[r²SCAN+rVV10] KTlZrS3 (space group P2_1/m): shortest Zr–S distance = 2.46 Å, shortest Tl–S distance = 2.96 Å, shortest K–S distance = 3.13 Å
[r²SCAN+rVV10] Bi2HgO4 (space group C2/m): shortest Hg–O distance = 2.00 Å, shortest Bi–O distance = 2.14 Å
[r²SCAN+U+rVV10] MnInGaBr4 (space group P2_1/m): shortest Mn–Br distance = 2.48 Å, shortest Ga–Br distance = 2.96 Å, shortest In–Br distance = 3.19 Å
[r2SCAN meta-GGA] Cs2RbGaF6 (space group Fm-3m): shortest Ga–F distance = 1.90 Å, shortest Rb–F distance = 2.67 Å, shortest Cs–F distance = 3.26 Å